Simulation summary

Task: estimate the r2SCAN result for Sr3Mn2Cu2As4 [P-3m1].
Answer: in-plane (ab) hole effective mass 0.20 mₑ and hole mass parallel to the c-axis 2.5 mₑ

Q: What does r2SCAN give for monoclinic Zn3As2O8 [C2/c]?
A: The hole effective mass along the b axis is 3.6 mₑ, the hole effective mass at 11° from [10−1] is 5.8 mₑ and the hole effective mass at 21° from [101] is 9.7 mₑ.

Q: What does r2SCAN give for monoclinic Be2AgNaF6 [C2/c]?
A: The hole effective mass m_h* at 9° from the (001) normal is 22 mₑ and the hole effective mass m_h* at 9° from [100] is 48 mₑ.

Q: What does r2SCAN give for orthorhombic IrPb3O7 [Cmcm]?
A: The hole effective mass along the b axis is 0.39 mₑ, the a-axis hole effective mass is 1.7 mₑ and the hole mass parallel to the c-axis is 4.8 mₑ.

Task: estimate the r2SCAN+rVV10 result for orthorhombic GaBi3Te6 [Cmc21].
Answer: a-axis hole effective mass 0.19 mₑ, hole mass parallel to the c-axis 1.5 mₑ and hole effective mass along the b axis 2.3 mₑ

Q: What does r2SCAN+rVV10 give for orthorhombic MnCuFr2S4 [Fddd]?
A: The a-axis hole effective mass is 0.34 mₑ, the hole mass parallel to the c-axis is 7.1 mₑ and the hole effective mass along the b axis is 31 mₑ.

Task: estimate the r2SCAN+rVV10 result for triclinic PtC6N4H12Cl2 [P-1].
Answer: hole effective mass at 4° from [10−1] 1.2 mₑ, hole effective mass at 16° from [1−10] 9.5 mₑ and hole effective mass at 15° from [111] 25 mₑ

Task: estimate the r2SCAN+rVV10 result for triclinic NaSeBr4 [P-1].
Answer: a-axis hole effective mass 0.14 mₑ, hole mass m_h at 10° off the b-axis 2.3 mₑ and hole effective mass m_h* at 2° from the (001) normal 34 mₑ

Task: estimate the r2SCAN+rVV10 result for triclinic CH7N7O4 [P-1].
Answer: hole effective mass at 22° from [111] 11 mₑ, hole effective mass at 17° from [1−1−1] 19 mₑ and hole effective mass at 9° from [11−1] 44 mₑ

Task: estimate the r2SCAN+U result for BaTm2NiO5 [Immm].
Answer: a-axis hole effective mass 0.65 mₑ, hole mass parallel to the c-axis 3.6 mₑ and hole effective mass along the b axis 8.3 mₑ

Q: What does r2SCAN+rVV10 give for monoclinic ordered AlSI0.5Br0.5 [Cm]?
A: The hole effective mass along the b axis is 0.27 mₑ and the hole mass parallel to the c-axis is 7.9 mₑ.

Task: estimate the r2SCAN+rVV10 result for tetragonal GaHgAgBr4 [I-4].
Answer: in-plane (ab) hole effective mass 1.0 mₑ and hole mass parallel to the c-axis 0.36 mₑ

Task: estimate the r2SCAN result for orthorhombic AlCaKF6 [Imma].
Answer: hole effective mass along the b axis 9.8 mₑ, a-axis hole effective mass 20 mₑ and hole mass parallel to the c-axis 24 mₑ

Q: What does r2SCAN+rVV10 give for triclinic C10H20N4O4S [P-1]?
A: The a-axis hole effective mass is 2.8 mₑ.

Task: estimate the r2SCAN result for rhombohedral OsNa6O6 [R-3].
Answer: in-plane (ab) hole effective mass 8.1 mₑ and hole mass parallel to the c-axis 10 mₑ

Q: What does r2SCAN give for NaNO2 [Imm2]?
A: The hole effective mass along the b axis is 5.6 mₑ, the a-axis hole effective mass is 15 mₑ and the hole mass parallel to the c-axis is 48 mₑ.

Task: estimate the r2SCAN+rVV10 result for tetragonal AuBa8P5 [I-4].
Answer: in-plane (ab) hole effective mass 3.4 mₑ and hole mass parallel to the c-axis 1.6 mₑ

Q: What does r2SCAN+U+rVV10 give for orthorhombic FeK6Cl8 [Immm]?
A: The hole mass parallel to the c-axis is 46 mₑ.

Task: estimate the r2SCAN+U result for triclinic Cu3V2F12·12H2O [P-1].
Answer: hole effective mass along the b axis 4.9 mₑ

Q: What does r2SCAN give for tetragonal ordered Cd0.2Zn0.8O [I-4m2]?
A: The in-plane (ab) hole effective mass is 1.9 mₑ and the hole mass parallel to the c-axis is 2.0 mₑ.

Task: estimate the r2SCAN result for NaMg4Os2H13 [P63/mmc].
Answer: in-plane (ab) hole effective mass 7.7 mₑ

Q: What does r2SCAN+rVV10 give for rhombohedral CrSiSe3 [R-3]?
A: The in-plane (ab) hole effective mass is 0.51 mₑ and the hole mass parallel to the c-axis is 15 mₑ.

Q: What does r2SCAN+rVV10 give for rhombohedral UY3Na4Te8 [R-3m]?
A: The in-plane (ab) hole effective mass is 31 mₑ.

Task: estimate the r2SCAN+rVV10 result for orthorhombic Sr5Si2P6 [Pbam].
Answer: hole mass parallel to the c-axis 0.23 mₑ, a-axis hole effective mass 4.0 mₑ and hole effective mass along the b axis 4.9 mₑ